With HSE12s, we obtain for a (010) slab of double perovskite Y<sub>2</sub>CoMnO<sub>6</sub> (8.3 Å thin film) a largest spin moment on one atom of 3.419 μB.
Calculations on substitutional Al on the Ge site in Cs<sub>2</sub>GeF<sub>2</sub>Cl<sub>4</sub> (space group #139) (1 out of 4) with DD-PBE0 yield a largest spin moment on one atom of 0.186 μB.